CaZn<sub>2</sub>Sb<sub>2</sub> [P-3m1], Sn<sub>Sb</sub> center, on 1 of 12 sublattice sites | r2SCAN meta-GGA | density of states within about 0.4 eV of the Fermi energy: 0.110 states/eV per atom
Hf<sub>2</sub>ZrC<sub>3</sub> [C2/m] | LAK | density of states within about 0.4 eV of the Fermi energy: 0.122 states/eV per atom
ordered TiSi<sub>0.875</sub>Ge<sub>0.125</sub> [C2/m], Ga<sub>Si</sub> center (site 3 of 4), on 1 of 14 sublattice sites | DFT-LDA | density of states within about 0.4 eV of the Fermi energy: 0.602 states/eV per atom
Hf<sub>12</sub>CoAgBi<sub>4</sub> [P-62m] | WC | density of states within about 0.4 eV of the Fermi energy: 0.603 states/eV per atom
CuBi [P6<sub>3</sub>/mmc] | GGA-PBEsol (remark: doubtful: the average over energy may be far from the value at the Fermi level itself, and can even change the other way) | density of states within about 0.4 eV of the Fermi energy: 0.412 states/eV per atom
TiNbSi4 [Amm2], neutral Ti vacancy, 30-atom cell | GGA-PBE | density of states within about 0.4 eV of the Fermi energy: 0.333 states/eV per atom
Rh<sub>5</sub>PtB<sub>6</sub> [R32], neutral B<sub>i</sub> center, 24 atoms/cell | RPBE | density of states within about 0.4 eV of the Fermi energy: 0.293 states/eV per atom
ordered Zr<sub>0.2</sub>Ti<sub>0.8</sub>N [C2/m], neutral V<sub>Ti</sub> center (site 2 of 2), 30 atoms/cell | GGA-PBEsol | density of states within about 0.4 eV of the Fermi energy: 0.330 states/eV per atom
δ′-NbN | LDA (VWN) | density of states within about 0.4 eV of the Fermi energy: 0.218 states/eV per atom
CoNiSi [F-43m], neutral Ni<sub>Co</sub> center, 24 atoms/cell | GGA-PBE | density of states within about 0.4 eV of the Fermi energy: 1.206 states/eV per atom | near-E<sub>F</sub> spin polarization: -50.29 % | cell spin magnetic moment: 10.13 μ_B | largest single-site spin moment (m<sub>max</sub>): 1.274 μ_B
ZrTa<sub>2</sub>C<sub>3</sub> [C2/m], W<sub>Ta</sub> center (site 2 of 2), with 25% tungsten | GGA-PBEsol | density of states within about 0.4 eV of the Fermi energy: 0.315 states/eV per atom
La<sub>2</sub>C<sub>2</sub>IBr, neutral V<sub>La</sub> center (5-fold site) in a sheet, 24 atoms/cell | GGA-PBEsol | density of states within about 0.4 eV of the Fermi energy: 0.264 states/eV per atom
Ni<sub>4</sub>ZnCdO<sub>8</sub> [I-4] | GGA-PBE | density of states within about 0.4 eV of the Fermi energy: 0.303 states/eV per atom | near-E<sub>F</sub> spin polarization: 85.86 % | largest single-site spin moment (m<sub>max</sub>): 0.771 μ_B
In [Im-3m] | PW91 | density of states within about 0.4 eV of the Fermi energy: 0.455 states/eV per atom
PtPd<sub>2</sub> [I4/mmm], neutral V<sub>Pd</sub> center, 27 atoms/cell | GGA-PBE (remark: doubtful) | density of states within about 0.4 eV of the Fermi energy: 1.559 states/eV per atom
HfWO<sub>4</sub> [P4/mmm], Nb<sub>Hf</sub> center, on 1 of 4 sublattice sites | r2SCAN meta-GGA | density of states within about 0.4 eV of the Fermi energy: 0.759 states/eV per atom
Ba<sub>5</sub>Al<sub>5</sub>Pb [P-6m2], neutral V<sub>Al</sub> center (4-fold site), 33 atoms/cell | GGA-PBE | density of states within about 0.4 eV of the Fermi energy: 0.504 states/eV per atom
HfSiTe [P4/nmm], Se<sub>Te</sub> center, on 1 of 8 sublattice sites | rev-vdW-DF2 | density of states within about 0.4 eV of the Fermi energy: 0.219 states/eV per atom
WS3 [Imma], neutral S vacancy (3-fold site), 32-atom cell | GFN1-xTB (tight binding) | density of states within about 0.4 eV of the Fermi energy: 0.478 states/eV per atom
NiAs-type PtSn [P6<sub>3</sub>/mmc], Ag<sub>Pt</sub> center, with 12.5% silver | TPSS | density of states within about 0.4 eV of the Fermi energy: 0.400 states/eV per atom
Mo<sub>3</sub>NbS<sub>8</sub> [P-6m2] | GFN1-xTB (tight binding) (remark: doubtful: it relaxed to a cell whose proportions differ from the given one's by over 8%) | density of states within about 0.4 eV of the Fermi energy: 0.227 states/eV per atom
Ge3C [R3m], P substituting for Ge (site 9 of 12), 8.33% P | r2SCAN meta-GGA | density of states within about 0.4 eV of the Fermi energy: 0.129 states/eV per atom
Ti<sub>2</sub>GaAs<sub>3</sub> [P-6m2], neutral Ga<sub>i</sub> center, 24 atoms/cell | GGA-PBE (remark: doubtful: the cells may differ in a second way, such as a distortion that only some of them made, so their differences needn't come from the stated change) | density of states within about 0.4 eV of the Fermi energy: 0.479 states/eV per atom
VW [Cmmm], Ti<sub>V</sub> center, with 12.5% titanium | DFT-LDA | density of states within about 0.4 eV of the Fermi energy: 0.954 states/eV per atom
ThSi2 [I41/amd], La substituting for Th, 25% La | GGA-PBEsol | density of states within about 0.4 eV of the Fermi energy: 0.653 states/eV per atom
LiIn [Pm-3m], neutral N<sub>i</sub> center, 32 atoms/cell | GGA-PBEsol | density of states within about 0.4 eV of the Fermi energy: 0.303 states/eV per atom
rock-salt NiH | GGA-PBEsol | density of states within about 0.4 eV of the Fermi energy: 0.485 states/eV per atom
ordered Si<sub>0.5</sub>Ge<sub>0.375</sub>Sn<sub>0.125</sub> [P3m1] | rev-vdW-DF2 | density of states within about 0.4 eV of the Fermi energy: 0.124 states/eV per atom
SrAg<sub>4</sub>AsSb [R3m], Te<sub>As</sub> center, on 1 of 4 sublattice sites | GGA-PBEsol | density of states within about 0.4 eV of the Fermi energy: 0.185 states/eV per atom
A15 Mo<sub>3</sub>Ga [Pm-3n] | r2SCAN meta-GGA | density of states within about 0.4 eV of the Fermi energy: 0.410 states/eV per atom
Sn<sub>2</sub>Si<sub>4</sub>C<sub>5</sub>Ge [Cm], neutral C<sub>i</sub> center, 36 atoms/cell | GGA-PBEsol | density of states within about 0.4 eV of the Fermi energy: 0.110 states/eV per atom
TaW<sub>3</sub>S<sub>8</sub> [P-6m2] | GFN1-xTB (tight binding) | density of states within about 0.4 eV of the Fermi energy: 0.255 states/eV per atom | G<sub>Hill</sub>: 29.97 GPa | VRH-averaged elastic modulus E: 77.46 GPa | C11: 190.8 GPa | C12: 42.82 GPa | C13: 14.30 GPa